Simulation summary

## AlLaBaO4 (space group P212121, #19), electrons
r2SCAN with spin–orbit coupling results
Seebeck coefficient (1e+18 cm⁻³ doping, 300 K): -634 μV K⁻¹
Seebeck coefficient (1e+19 cm⁻³ doping, 300 K): -436 μV K⁻¹
Seebeck coefficient (1e+20 cm⁻³ doping, 300 K): -242 μV K⁻¹
Seebeck coefficient (1e+21 cm⁻³ doping, 300 K): -87 μV K⁻¹

## SnGeO4 (space group Cmmm), electrons
r2SCAN with spin–orbit coupling results
Seebeck coefficient (1e+18 cm⁻³ doping, 300 K): -304 μV K⁻¹
Seebeck coefficient (1e+19 cm⁻³ doping, 300 K): -129 μV K⁻¹
Seebeck coefficient (1e+20 cm⁻³ doping, 300 K): -34 μV K⁻¹

## BaTiGeO5 (space group C2/c), electrons
r2SCAN with spin–orbit coupling results
Seebeck coefficient (1e+18 cm⁻³ doping, 300 K): -591 μV K⁻¹
Seebeck coefficient (1e+19 cm⁻³ doping, 300 K): -395 μV K⁻¹
Seebeck coefficient (1e+20 cm⁻³ doping, 300 K): -219 μV K⁻¹
Seebeck coefficient (1e+21 cm⁻³ doping, 300 K): -88 μV K⁻¹

## C7H5NO5Sr (space group P-1), electrons
r2SCAN with spin–orbit coupling results
remark: The electrons are so heavy that they may hop rather than move in bands, which the calculation assumes
Seebeck coefficient (1e+18 cm⁻³ doping, 300 K): -728 μV K⁻¹
Seebeck coefficient (1e+19 cm⁻³ doping, 300 K): -530 μV K⁻¹
Seebeck coefficient (1e+20 cm⁻³ doping, 300 K): -331 μV K⁻¹
Seebeck coefficient (1e+21 cm⁻³ doping, 300 K): -128 μV K⁻¹

## Sn3S4 (space group R-3m), holes
HSE06 with spin–orbit coupling results
Seebeck coefficient (1e+18 cm⁻³ doping, 300 K): 10 μV K⁻¹
Seebeck coefficient (1e+19 cm⁻³ doping, 300 K): 10 μV K⁻¹
Seebeck coefficient (1e+20 cm⁻³ doping, 300 K): 12 μV K⁻¹
Seebeck coefficient (1e+21 cm⁻³ doping, 300 K): 9 μV K⁻¹

## BiRhHf (space group F-43m, #216), holes
HSE06 with spin–orbit coupling results
Seebeck coefficient (1e+18 cm⁻³ doping, 300 K): 492 μV K⁻¹
Seebeck coefficient (1e+19 cm⁻³ doping, 300 K): 298 μV K⁻¹
Seebeck coefficient (1e+20 cm⁻³ doping, 300 K): 130 μV K⁻¹
Seebeck coefficient (1e+21 cm⁻³ doping, 300 K): 38 μV K⁻¹

## InIrRuTi (space group F-43m, #216), electrons
r2SCAN with spin–orbit coupling results
remark: The undoped crystal's own electrons and holes change the coefficient by 10 μV/K or more up to 10²¹ per cm³ at 300 K, up to 10²¹ at 600 K and up to 10²¹ at 900 K, and the second set's often at heavier doping and lower temperature too. Those values, of which some even have their sign reversed, hang on the overlap, and on giving electrons and holes the same relaxation time. HSE06 gives these bands a gap of 0.26 eV
Seebeck coefficient (1e+18 cm⁻³ doping, 300 K): -28 μV K⁻¹
Seebeck coefficient (1e+19 cm⁻³ doping, 300 K): -32 μV K⁻¹
Seebeck coefficient (1e+20 cm⁻³ doping, 300 K): -57 μV K⁻¹
Seebeck coefficient (1e+21 cm⁻³ doping, 300 K): -67 μV K⁻¹

## InZn2AgS4 (space group I-42m, #121), holes
r2SCAN with spin–orbit coupling results
Seebeck coefficient (1e+18 cm⁻³ doping, 300 K): 584 μV K⁻¹
Seebeck coefficient (1e+19 cm⁻³ doping, 300 K): 387 μV K⁻¹
Seebeck coefficient (1e+20 cm⁻³ doping, 300 K): 203 μV K⁻¹
Seebeck coefficient (1e+21 cm⁻³ doping, 300 K): 86 μV K⁻¹